Calculated properties

We ran PBE0-D3(BJ)/SMD//B3LYP-D4 on the H₃PO₄-aided breaking of the Si-Si bond by H2O under aqueous conditions in silicon modeled as the cluster SiF₃-SiH₃ (3 further explicit waters, etchant at 1 mol/L, associative path) (remark: this method missed its lab check; the change with temperature is unreliable) and found that its decadic logarithm of the Eyring–Polanyi rate per bond in s⁻¹ at 80 °C with etchant at 1 mol dm⁻³ is -5.8 and its decadic logarithm of the Eyring–Polanyi rate per bond in s⁻¹ at 160 °C with etchant at 1 mol dm⁻³ is -4.3.

When a single Zr atom adsorbed at an A-type, square-microfaceted step of Re(0001) is calculated with GGA-PBEsol, the E_step − E_terrace (adatom at the lower step edge) is -1.151 eV.

We ran HSE06 (partly with r²SCAN force constants) + T-matrix and Boltzmann transport on the O vacancy in indium gallium zinc oxide (space group R3m) (ordered model, (3 Ga + 1 Zn)-coordinated O site, charge +2, no free-carrier scattering, 1e20 defects/cm³, 300 K, relaxation-time approximation) (remark: the same calculation in r2SCAN missed its lab check on dopants that give free carriers; the defect's scattering is probably a little low; the change in the bonds probably reaches beyond the atoms calculated; the real, disordered material conducts heat much less well; a lower structure may have been missed; this charge state may not be the stable one) and found that its phonon mean free path at 50% cumulative thermal conductivity is 200 nm.

When the second transition state in the aqueous cleavage of the Zr-N bond of Zr(OH)3-NHZr(OH)3 (a cluster model of the oxidised surface of a nitride of Zr) by HF with H3O⁺ (3 further explicit waters, etchant at 1 mol/L, its parts already together, a path on which the metal first binds the new group; at this point: Zr-N breaks and 2 H transfers) is calculated with B3LYP-D4/C-PCM, the r(Zr–N_leaving) is 3.012 angstrom and the imaginary frequency (absolute value) is 153 cm⁻¹.

When a C atom (bonded to 3 C) of intact adsorbed Pt(MeCp)Me3 on distorted form of the adsorbate-free c-TaN(100) surface (coverage 0.65 per nm²) is calculated with PBEsol ΔSCF on r²SCAN+rVV10 geometries (remark: its lab check passed, but had no case like this; the thin slab distorts; the surface is metastable, as it has a lower form; partly dissociated, with a bond stretched by over 18%; the slab is probably too thin, so it may be 0.4 eV off), the C 1s binding energy (referenced to the Fermi level, calibrated to one measured line) is 284.63 eV.

When a shorted capacitor of tetragonal (P4mm) PbZr0.5Ti0.5O3 (001) between Cu(001) electrodes (16 cation planes thick, ending in (Zr,Ti)O2 below and PbO above, ordered alloy, fcc Cu strained to fit the film, single domain, polarized toward the top interface) is calculated with LDA on r²SCAN+rVV10 geometries (remark: not checked against measurements), the out-of-plane E-field in the film (negative if depolarizing) is -1.4 MV/cm.

We ran r²SCAN+rVV10 on a gain peak (mostly the scissor of BH2 bonded to Si) in the infrared difference spectrum (after less before, reacting groups only, field normal to the surface, 20 cm-1 line width) of the step BH3(g) → BH2* + H* (at the two atoms of one dimer (bare Si and bare Si)) on clean Si₀.₅Ge₀.₅(001)-(2×1) surface (2.5 nm² cell) (remark: the product may have lower forms) and found that its harmonic frequency is 1099 cm⁻¹.

We ran r²SCAN+rVV10 on rescaled rev-vdW-DF2 geometries on subsurface interstitial O in stepped Ir(211) (the most weakly bound atom of an adsorbed layer of 5.5 O atoms/nm² (4 per cell), with the others left on the surface, most stable site up to 2.15 Å deep) (remark: the same calculation in rev-vdW-DF2 missed its lab check on pure metals) and found that its energy relative to adsorbed O is 2.08 eV.

We ran GGA-PBEsol on Ge-substituted ZnO in the zinc blende structure, 4.17% of cation sites, charge-balanced by empty cation sites (4.17% of cation sites) (stress-free, one quasi-random Zn44Ge2O48 cell) (remark: not checked against measurements) and found that its a-axis length is 4.547 angstrom.

When combined attack by H₃PO₄(aq) and H₃O⁺(aq) on the SiON model cluster Si(NH₂)₂(OH)-OSiH₃ with rupture of the Si–O bond (3 further explicit waters, etchant at 1 mol/L, its parts already together, an alternative to the lowest path found, associative path) is calculated with LC-ωPBE-D3(BJ)/SMD//B3LYP-D4 (remark: this method missed its lab check; rough, as a constrained structure stands in for a saddle), the Gibbs energy of activation at 25 °C taken as the largest increase from the reactants or any preceding minimum is 48.0 kJ mol⁻¹.

When the reaction O-H* + SiH3(NiPr2) → O-SiH3* + HNiPr2 (first ligand exchange) on hydroxylated m-ZrO₂(1̄11) surface bearing 2.3 terminal and 2.3 bridging OH plus 2.3 H₂O per nm² (1.33 nm² cell) is calculated with HSE06-D3(BJ)//r²SCAN+rVV10 (remark: not checked against measurements), the energy of the separated products relative to the separated reactants, at the best site found is -1.06 eV.

We ran CCSD(T)//ωB97X-D3(BJ) on the gas-phase ligand-exchange reaction InF₃ + TiCl₄ → InClF₂ + TiCl₃F (remark: not checked against measurements) and found that its enthalpy change of the reaction at 298 K is -77.4 kJ mol⁻¹.

When an O atom (bonded to 2 In and 1 Ga; 2.94 Å from the defect) at interstitial H (charge -1; as a hydroxyl; nearest metals In at 2.5 Å, In at 2.6 Å, In at 2.7 Å, Ga at 2.8 Å and Ga at 3.1 Å) in a-InGaO (In:Ga = 2:1) is calculated with r²SCAN (remark: such values missed their lab check; a learned potential made the glass; metals trap two of the electrons, and in HSE06 such forms are almost never as stable as charge +1; includes a lasting rearrangement of the glass; the sign means little, as η is near 1), the ¹⁷O C_Q is 3.85 MHz and the η_Q is 0.99.

We ran HSE06 ΔSCF on an O atom (bonded to 3 Al at 1.74 to 1.91 Å; 3.6 Å from the defect's centre; 1.5 Å into the amorphous Al2O3 from the interface) at an O vacancy with added 2 F (charge 0; 0.2 Å into the amorphous Al2O3 from the interface) in a stack of amorphous Al₂O₃ on an amorphous SiO₂ substrate (remark: atoms' shifts narrowly missed their lab check; one small model of the interface) and found that its O 1s chemical shift from the average binding energy in the bulk-like region of the amorphous Al₂O₃ in the absence of the defect is -0.48 eV.

We ran PBEsol (partly with r²SCAN force constants) + T-matrix and Boltzmann transport on a tungsten dopant on a germanium site (W_{Ge}) in rutile germania (charge +1, 1 unpaired electron, no free-carrier scattering, averaged over directions) (remark: the same calculation in r2SCAN missed its lab check on dopants that give free carriers; the defect's scattering is probably a little low; leaves out scattering by the defect's spin or reorientation) and found that its κ_ph (T = 300 K, n_def = 1 × 10¹⁷ cm⁻³) is 44.9 W/m-K, its κ_lat(300 K) at a defect concentration of 1×10¹⁸ cm⁻³ is 44.7 W/m-K, its lattice thermal conductivity κ_l (300 K, 1e19 defects/cm³) is 43.1 W/m-K, its phonon thermal conductivity at 300 K and a defect density of 1 × 10²⁰ cm⁻³ is 34.4 W/m-K and its κ_ph (T = 300 K, n_def = 1 × 10²¹ cm⁻³) is 17.6 W/m-K.

We ran harmonic transition-state theory on optB88-vdW//rev-vdW-DF2 on the reaction H2O* → OH* + H* on Ru(10-15) precovered with 2.4 Me-amd per nm² (1.69 nm² cell, Me-amd: N,N'-dimethylacetamidinate) (remark: the same calculation in rev-vdW-DF2 missed its lab check on clean surfaces' barriers; any barrier to entering the layer is left out) and found that its log10 of the reactive sticking coefficient at 300 °C, neglecting site blocking by the layer is -2.2.

When a surface Ti atom (bonded to 5 N, and to S of the adsorbate; 0.1 Å below the adsorbate-free surface's top heavy atom) beside intact adsorbed SO2 on bare TiN(100) (coverage 0.86 per nm²) is calculated with r²SCAN ΔSCF on r²SCAN+rVV10 geometries (remark: its lab check passed, but had no case like this; its calibration, in a metal, may not carry over), the Ti 2p3/2 binding energy (referenced to the Fermi level, calibrated to one measured line) is 454.79 eV.

When gaseous Co(EtCp)(OH)⁻ (triplet, anion of: (ethylcyclopentadienyl)(hydroxo)cobalt) is calculated with ωB97X-D3(BJ), the shortest Co–C bond length (central atom to ligand) is 2.193 angstrom, the maximum Co–C distance (central atom to ligand) is 2.216 angstrom, the d(Co–O) is 1.888 angstrom and the EtCp-Co-O angle is 176 degrees.

When the reaction Co(acac)2* → Co(CH3C(O)CHC(CH2)O)(acac)* + H* on Si-terminated CoSi2(111) precovered with 4.0 CH3 per nm² (1.49 nm² cell, acac: acetylacetonate) is calculated with RPBE//rev-vdW-DF2 (remark: the surface itself rearranges), the transition-state energy relative to the gas-phase reactant is 1.91 eV.

We ran r²SCAN on an O atom (bonded to 3 Ga; 3.99 Å from the defect) at interstitial H (charge +1; as a hydroxyl; nearest metals Zn at 2.3 Å, Ga at 2.4 Å, Zn at 2.8 Å, Ga at 3.0 Å and Ga at 3.1 Å) in a-GaZnO (Ga:Zn = 2:1) (remark: not checked against measurements; a learned potential made the glass; without the cell's charged background, about 0.2 eV higher per unit of positive charge; with the core hole its sign may differ) and found that its initial-state O 1s core-level shift (CLS) from the mean O binding energy in the defect-free film is -0.41 eV and its O 1s binding energy shift in the initial-state approximation, relative to the same atom without the defect is 0.12 eV.

We ran PBEsol on HSE06 geometries on a hafnium–zinc defect pair (Hf_{In}–Zn_{In}) in bixbyite indium(III) oxide (space group Ia3̄) (charge +1, spin 1/2, on the In site with 6 O at a mean 2.19 Å and the In site with 6 O at a mean 2.19 Å, about C1 symmetry, nucleus: In with 6 O at 2.16 to 2.24 Å, 2.24 Å from the atom with the most spin) (remark: a lower, rearranged state exists; the isotropic part lacks core polarization) and found that its Fermi contact hyperfine parameter a of ¹¹⁵In is -64.0 MHz and its ¹¹⁵In dipolar hyperfine coupling T (A∥ = A_iso + 2T) is 0.44 MHz.

We ran r²SCAN on a freestanding 2.97 nm (110) film of purple gold (space group Fm3̄m) (14 atomic layers, 300 K, current along [1-10], by projection on atomic spheres) and found that its fraction of the ballistic conductance carried by layer 1 from the top (Al/Au) is 8.8 %, its fraction of the ballistic conductance carried by layer 2 from the top (Al/Au) is 7.0 %, its fraction of the ballistic conductance carried by layer 3 from the top (Al/Au) is 7.1 %, its fraction of the ballistic conductance carried by layer 4 from the top (Al/Au) is 6.7 %, its fraction of the ballistic conductance carried by layer 5 from the top (Al/Au) is 6.8 % and its fraction of the ballistic conductance carried by layer 6 from the top (Al/Au) is 6.9 %.

We ran rev-vdW-DF2//r²SCAN+rVV10 on the reaction TaCl5 → TaCl4* + Cl* (dissociative adsorption) on bare Al(111) (1.10 nm² cell) (remark: r2SCAN+rVV10 missed its lab check on barriers) and found that its energy barrier measured from the adsorbed state is 0.12 eV, its E_TS relative to separated reactants is -1.27 eV, its E_a,rev is 0.42 eV and its ΔE‡_overall, largest rise from any state to a subsequent one is 0.12 eV.

We ran r²SCAN on r²SCAN+rVV10 geometries on a surface F atom (bonded to Hf, and to In of the adsorbate; 0.1 Å above the adsorbate-free surface's top heavy atom) beside intact adsorbed InMe3 on fluorinated monoclinic HfO₂(1̄11) surface (18.3 F/nm²) (coverage 0.76 per nm²) (remark: the surface is metastable, as it has a lower form; partly dissociated, with a bond stretched by over 18%; at best metastable, as a reacted form is lower; a bond of the surface opens) and found that its F Bader charge (ground state) is -0.74 e and its Q_Bader of F (final state, incl. core-hole charge) is 0.00 e.